DFT results

At the HSE06 (relaxed in HSE06) level, interstitial hydrogen in amorphous InGaZnO₄ quenched at 3 K/ps (structure 1, 168 atoms per cell, EF = EC, μ = ½E(H₂)) (remark: a learned potential made the glass; not checked against measurements) shows a formation energy at the most stable site (charge +1) of -1.02 eV and a formation energy at the most stable site (charge -1, counting only the hydride at -1) of 0.85 eV.